Calculated properties

As₃Cd₃S₂Sc₃Se [Cm, No. 8] | WC (remark: doubtful: it includes the strain energy of another functional's geometry) | enthalpy of mixing ΔH_mix from the R3m end members CdScAsS and CdScAsSe -0.103 meV/atom